Calculated properties

Calculations on Mn6PtPd in Fm-3m, no. 225 with PET-OMat-S (machine-learned potential) yield a formation energy of -0.06 eV per atom. With MACE-MPA-0 (machine-learned potential), we obtain for CrRh4 in I4/m, no. 87 (remark: without LO-TO splitting) a highest zone-center phonon frequency of 202 cm⁻¹. Calculations on SrSO in Imm2, no. 44 with evGW0@r²SCAN yield a computed band gap of 3.76 eV. Calculations on MoCo3 in P-6m2, no. 187 with r²SCAN+SOC yield a net magnetic moment of 1.17 μB per atom.